Simulation summary

## BCFe6 (#26), (210) facet
r2SCAN meta-GGA results
surface energy σ: 2.33 J m-2

## BN3Zr4 (#221)
r2SCAN, with independent particles results
film k at 365 nm: 1.45
film RI at 365 nm: 2.28

## CaGeLi2O4 (#121)
strained cells' stresses (r2SCAN+rVV10) results
P-wave modulus (AMSET input): 172 GPa

## ordered Mg0.5Zn0.5S (#33)
HSE06 hybrid DFT results
theoretical smallest valence-to-conduction band separation at the same k-point: 3.96 eV
mass per unit volume: 2.99 g/cm3
E_compound − E_competing phases: 14 meV atom⁻¹

## LuPtSi2 (#63)
r2SCAN meta-GGA results
square root of the Fermi-surface average of v_F²: 7.10 10⁵ m/s
ω_p,a: 5.62 eV
b-axis plasma frequency: 3.48 eV
plasma frequency along the c axis: 4.85 eV

## AlO6Ta2 (#136), gap: HSE06, wavelength: 589, thickness: 500
an independent-particle absorption spectrum (r2SCAN, shifted to HSE06's gap) results
theoretical energy of the absorption threshold above the fundamental gap: 0.07 eV
n at 589 nm: 1.89
birefringence value (Δn) at λ = 589 nm: 0.144

## Cu2InAlTe4 (I-4)
HSE06 hybrid DFT results
enthalpy of formation: -0.47 eV atom⁻¹

## cuspidine-type Ga2Gd4O9
r2SCAN meta-GGA results
mass per unit volume: 6.98 g/cm3
E_compound − E_competing phases: 27 meV atom⁻¹
cohesive energy (E_coh): 6.35 eV atom⁻¹

## CdZnS2 (P-4m2)
r2SCAN meta-GGA results
lattice thermal conductivity along the a axis at room temperature from the Boltzmann transport equation with r2SCAN: 14.39 W m⁻¹ K⁻¹
lattice thermal cond. κ_latt ∥ b (T = 300 K, r2SCAN, Boltzmann eq.): 14.39 W m⁻¹ K⁻¹
κ_L along c at room temperature (r2SCAN-BTE): 13.32 W m⁻¹ K⁻¹
phonon mean free path at 50% cumulative lattice thermal conductivity at room temperature (BTE, r2SCAN): 168.6 nm
direction-averaged phonon thermal conductivity of the isotopically pure crystal at room temperature from the Boltzmann transport equation with r2SCAN: 14.95 W m⁻¹ K⁻¹
Γ_4ph/Γ_total of heat-carrying phonons at room temperature (r2SCAN, BTE): 22.8 %

## Cs2Se5 (#19)
AMSET (on r2SCAN's bands) results
electron mobility in the photodiode: 6.2 cm² V⁻¹ s⁻¹
photodiode hole mobility μ_h: 1.5 cm² V⁻¹ s⁻¹

## RaMg2Sb2O8 (R-3)
r2SCAN meta-GGA results
lattice thermal conductivity along the a axis at room temperature from the Boltzmann transport equation with r2SCAN: 1.91 W m⁻¹ K⁻¹
lattice thermal cond. κ_latt ∥ b (T = 300 K, r2SCAN, Boltzmann eq.): 1.91 W m⁻¹ K⁻¹
κ_L along c at room temperature (r2SCAN-BTE): 1.03 W m⁻¹ K⁻¹
phonon mean free path at 50% cumulative lattice thermal conductivity at room temperature (BTE, r2SCAN): 2.9 nm
direction-averaged phonon thermal conductivity of the isotopically pure crystal at room temperature from the Boltzmann transport equation with r2SCAN: 1.63 W m⁻¹ K⁻¹
Γ_4ph/Γ_total of heat-carrying phonons at room temperature (r2SCAN, BTE): 15.8 %

## PtSe2 (P-3m1)
r2SCAN+rVV10 results
phonon mean free path at 50% cumulative lattice thermal conductivity at room temperature (BTE, r2SCAN): 91.0 nm
Γ_4ph/Γ_total of heat-carrying phonons at room temperature (r2SCAN, BTE): 4.9 %

## Ca3O5Si (#186), (0001) facet
r2SCAN meta-GGA results
remark: may be polar
surface energy σ: 1.41 J m-2

## Mg3SnY4 (#166)
r2SCAN meta-GGA results
mass per unit volume: 4.22 g/cm3
E_compound − E_competing phases: 45 meV atom⁻¹
cohesive energy (E_coh): 3.43 eV atom⁻¹
N(E_F): 0.64 per eV per atom

## Al5Lu3O12 (#230)
r2SCAN0 results
static relative permittivity: 10.8

## C15 HfMo2
r2SCAN, from the optical spectrum results
free-carrier plasma frequency ω_p: 5.13 eV

## KLaNb2O7 (#38)
r2SCAN+rVV10 results
mass per unit volume: 4.80 g/cm3
E_compound − E_competing phases: 57 meV atom⁻¹
cohesive energy (E_coh): 6.64 eV atom⁻¹

## KO5Sr2Ta (#140)
r2SCAN meta-GGA results
magnetic moment: 0.00 μB/atom

## Sc2WO6 (P42/mnm)
Boltzmann equation in r2SCAN results
relative coherence contribution to the lattice thermal conductivity at room temperature (r2SCAN): 6.18 %
lattice thermal conductivity anisotropy ratio κ_max/κ_min at room temperature (BTE, r2SCAN): 1.10
minimum over directions of the lattice thermal conductivity κ_l at room temperature from r2SCAN Boltzmann transport: 9.48 W m⁻¹ K⁻¹
r2SCAN average phonon linewidth-to-frequency ratio at room temperature: 2.3 %
directionally averaged lattice thermal conductivity κ_L at room temperature from the r2SCAN phonon BTE: 10.13 W m⁻¹ K⁻¹

## CuGa4Zn (#51)
r2SCAN meta-GGA results
mass per unit volume: 7.00 g/cm3
E_compound − E_competing phases: 55 meV atom⁻¹
cohesive energy (E_coh): 2.78 eV atom⁻¹
N(E_F): 0.28 per eV per atom

## InNTi3 (#221)
r2SCAN meta-GGA results
shear modulus: 68 GPa
elastic modulus (E): 177 GPa

## Cu2ZnSiTe4 (I-4)
HSEsol results
average volume per atom: 26.0 Å³ per atom

## Ba3S5Ti (#140)
r2SCAN meta-GGA results
shear modulus: 24 GPa
elastic modulus (E): 61 GPa

## ordered TiGe0.5Si1.5 (#20)
r2SCAN meta-GGA results
shear modulus: 114 GPa
elastic modulus (E): 269 GPa